Calculations on the Hf_Al–Mg_Al pair in aluminum nitride (charge -1, spin 1/2, about Cs symmetry, nucleus: N with 3 Al at 1.87 to 1.89 Å and 1 Hf at 2.12 Å, 2.12 Å from the atom with the most spin) with r2SCAN on HSE06 geometries yield a quadrupole coupling eQVzz/h of ¹⁴N of 0.60 MHz and a net spin on the atom (in its Voronoi cell) of 0.050 electrons.